At the SevenNet-l3i5+D3(BJ) (machine-learned potential) level, KH2PO3Se in Cm shows a volume of 15 Å³ per atom.